Computed values

* Hg3Se7Zn4 [P63]: r2SCAN shear modulus 21 GPa, Young's modulus 57 GPa
* NaMgAs [P4/nmm], temperature: 300: Boltzmann equation in r²SCAN+rVV10 mean lattice thermal conductivity at 300 K by the Boltzmann equation in r2SCAN 2.69 W/(m K), lattice thermal conductivity in its worst direction at 300 K by the Boltzmann equation in r2SCAN 1.71 W/(m K), ratio of the best direction's lattice thermal conductivity to the worst's at 300 K by the Boltzmann equation in r2SCAN 1.85, mean width of the phonons, as a share of their frequency, at 300 K by the Boltzmann equation in r2SCAN 4.94 %, share of the lattice thermal conductivity that is tunnelling between modes at 300 K by the Boltzmann equation in r2SCAN 5.47 %
* Ag5H4Pt2 [I4/mmm]: r²SCAN+D4 density 11.22 g/cm³, energy above competing phases 132 meV/atom, states at Fermi level 0.19 per eV per atom
* GaInSSe [P63mc]: r²SCAN with independent particles and HSE06's gap, at long wavelengths long-wave birefringence by independent particles 0.060, long-wave refractive index by independent particles 2.65
* TaGeSb [P4/nmm]: r²SCAN+rVV10 energy of formation -0.24 eV per atom
* CsHSi8 [P21/m], wavelength: 193: HSE06 with independent particles absorption coefficient at 193 nm on HSE06's bands 167.19 per μm, electronic permittivity by independent particles on HSE06's bands 9.33
* Ag6Ge3P12Si4Sn3 [Cm]: Meep, on r²SCAN with the gap of HSE06 wire-grid extinction ratio at 365 nm 66.7 dB, wire-grid transmittance at 365 nm 58 %
* Al2MgN4W [P63/mmc]: HSE06 calculated least direct gap 2.28 eV, density 6.58 g/cm³, energy above competing phases 155 meV/atom